Crystal & Space group & Case & Method & Remark & Result \\
\hline
K$_2$Mg(H$_2$P$_2$O$_7$)$_2$·2H$_2$O & P$\bar{1}$, No. 2 & electrons & HSE06 with spin–orbit coupling & - & Seebeck coefficient at 900 K (doping 1e+18 per cm³) -553 μV/K; Seebeck coefficient at 900 K (doping 1e+19 per cm³) -356 μV/K; Seebeck coefficient at 900 K (doping 1e+20 per cm³) -171 μV/K \\
Ga$_2$Te$_2$S & Imm2, No. 44 & electrons & HSE06 with spin–orbit coupling & - & Seebeck coefficient at 900 K (doping 1e+18 per cm³) -650 μV/K; Seebeck coefficient at 900 K (doping 1e+19 per cm³) -453 μV/K; Seebeck coefficient at 900 K (doping 1e+20 per cm³) -269 μV/K; Seebeck coefficient at 900 K (doping 1e+21 per cm³) -128 μV/K \\
La2O2Se & P-3m1 & electrons & HSE06 with spin–orbit coupling & - & Seebeck coefficient at 900 K (doping 1e+18 per cm³) -703 μV/K; Seebeck coefficient at 900 K (doping 1e+19 per cm³) -505 μV/K; Seebeck coefficient at 900 K (doping 1e+20 per cm³) -312 μV/K; Seebeck coefficient at 900 K (doping 1e+21 per cm³) -148 μV/K \\
MgMo$_2$O$_7$ (magnesium dimolybdate) & P2$_1$/c, No. 14 & holes & r2SCAN with spin–orbit coupling & The holes are so heavy that they may hop rather than move in bands, which the calculation assumes & Seebeck coefficient at 900 K (doping 1e+18 per cm³) 869 μV/K; Seebeck coefficient at 900 K (doping 1e+19 per cm³) 671 μV/K; Seebeck coefficient at 900 K (doping 1e+20 per cm³) 472 μV/K; Seebeck coefficient at 900 K (doping 1e+21 per cm³) 274 μV/K \\
CoPSe (cobalt phosphoselenide) & P2$_1$/c, No. 14 & holes & HSE06 with spin–orbit coupling & - & Seebeck coefficient at 900 K (doping 1e+18 per cm³) 489 μV/K; Seebeck coefficient at 900 K (doping 1e+19 per cm³) 376 μV/K; Seebeck coefficient at 900 K (doping 1e+20 per cm³) 191 μV/K; Seebeck coefficient at 900 K (doping 1e+21 per cm³) 63 μV/K \\
Al$_6$(BO$_3$)$_5$F$_3$ & P6$_3$/m, No. 176 & holes & r2SCAN with spin–orbit coupling & The holes are so heavy that they may hop rather than move in bands, which the calculation assumes & Seebeck coefficient at 900 K (doping 1e+18 per cm³) 853 μV/K; Seebeck coefficient at 900 K (doping 1e+19 per cm³) 654 μV/K; Seebeck coefficient at 900 K (doping 1e+20 per cm³) 456 μV/K; Seebeck coefficient at 900 K (doping 1e+21 per cm³) 257 μV/K \\
RhTeCl & C2/m & electrons & HSE06 with spin–orbit coupling & - & Seebeck coefficient at 900 K (doping 1e+18 per cm³) -747 μV/K; Seebeck coefficient at 900 K (doping 1e+19 per cm³) -549 μV/K; Seebeck coefficient at 900 K (doping 1e+20 per cm³) -352 μV/K; Seebeck coefficient at 900 K (doping 1e+21 per cm³) -166 μV/K \\
Ag$_3$PO$_4$ (silver(I) phosphate) & C2/c, No. 15 & electrons & HSE06 with spin–orbit coupling & - & Seebeck coefficient at 900 K (doping 1e+18 per cm³) -563 μV/K; Seebeck coefficient at 900 K (doping 1e+19 per cm³) -366 μV/K; Seebeck coefficient at 900 K (doping 1e+20 per cm³) -180 μV/K \\